Crystal	Case	Functional	Remark	Mean length of the stretching bonds [Å]
amorphous SiO2 with 4.1 OH per nm²	band of the symmetric C-H stretch of CH3 bonded to O (the lower in wavenumber of 2 such; one mode per cell) at the reacting site after the step O-H* + O-Hf(OMe)3* → (O)2Hf(OMe)2* + MeOH (earlier: Hf(OMe)4 monomer binds at O-H and loses OMe as MeOH), 1.5 nm² cell	rev-vdW-DF2	one small patch, and a learned potential made the glass; the product may have lower forms	1.110